{"compound": "orthorhombic MgZnSnO₄", "space_group": "#74", "method": "r2SCAN", "vibrational free energy at 50 K [meV/atom]": 68, "vibrational free energy at 100 K [meV/atom]": 67, "vibrational free energy at 200 K [meV/atom]": 60, "vibrational free energy at 298 K [meV/atom]": 46, "vibrational free energy at 600 K [meV/atom]": -34, "vibrational free energy at 1000 K [meV/atom]": -196}
{"compound": "AgHgVO4", "space_group": "C2", "method": "r2SCAN", "centre wavenumber of the strongest Raman band [cm-1]": 853, "percent area of the most intense Raman band": 13, "Raman scattering efficiency S of the strongest mode [×10⁻⁹ per cm per sr]": 490, "Raman scattering efficiency integrated over the whole spectrum [×10⁻⁹ per cm per sr]": 3900, "average high-frequency dielectric constant ε∞": 5.05}
{"compound": "Sn(SO4)2·2H2O", "space_group": "P21/c", "method": "r2SCAN+rVV10", "vibrational free energy at 50 K [meV/atom]": 143, "vibrational free energy at 100 K [meV/atom]": 141, "vibrational free energy at 200 K [meV/atom]": 134, "vibrational free energy at 298 K [meV/atom]": 122, "vibrational free energy at 600 K [meV/atom]": 58, "vibrational free energy at 1000 K [meV/atom]": -71}
{"compound": "alpha-Na₂PtO₃", "method": "r2SCAN + spin-orbit coupling", "intrinsic σ/τ along the most conductive axis at 900 K [×10¹⁸ per Ω m s]": 0.00017, "second-largest principal value of intrinsic σ/τ at 900 K [×10¹⁸ per Ω m s]": 0.00014, "undoped electrical conductivity over relaxation time along the third principal axis at 900 K [×10¹⁸ per Ω m s]": 4.9e-05}